First-principles data

model 2 of the SiO2/Si(001) interface, Si atom (bonded to 2 O at 1.61 to 1.63 Å and 2 Si at 2.32 to 2.35 Å; 2.3 Å from the defect's centre; 1.3 Å into the Si from the interface) at a regular Si-Si bond with added H (charge 0; spin moment 1 μB; 1.8 Å into the Si from the interface) in a stack
functional: HSE06 ΔSCF
remark: atoms' shifts narrowly missed their lab check; one small model of the interface; the mean of any spin-split line; atoms move off their sites; the passivant doesn't stay bonded at the defect; the named bond stays whole, and another breaks; the frozen core made Si's shifts 12% too large in test molecules
core-level Si 2p binding-energy shift (relative to the mean line inside the Si without the defect): 1.56 eV

Si0.75Ge0.25(001)/SiO2 heterostructure with the Si0.75Ge0.25 epitaxially strained to Si, Si atom (bonded to 4 O at 1.62 to 1.63 Å; 4.1 Å into the amorphous SiO2 from the interface) in a stack
functional: PBEsol ΔSCF on HSE06 geometries
remark: atoms' shifts narrowly missed their lab check; one small model of the interface; the alloy is an ordered stand-in; the frozen core made Si's shifts 12% too large in test molecules; includes this model's interface dipole
core-level Si 2p binding-energy shift (relative to the mean line inside the Si0.75Ge0.25): 4.12 eV
initial-state part of the Si 2p shift (relative to the mean line inside the Si0.75Ge0.25): 1.78 eV
final-state (screening) part of the Si 2p shift (relative to the mean line inside the Si0.75Ge0.25): 2.34 eV